Computed values

VSnSe4, two-dimensional crystal by rev-vdW-DF2 -> work function 5.67 eV
cubic SnAsO3 (Fm-3m) by HSE06 -> calculated smallest direct gap 1.905 eV
ZrN (P63/mmc), -1% biaxial strain in the (0001) plane by PBE (remark: doubtful) -> mean Fermi velocity 4.651 10⁵ m/s
RuWC2 (P3m1) by PBE -> calculated band gap 0.00 eV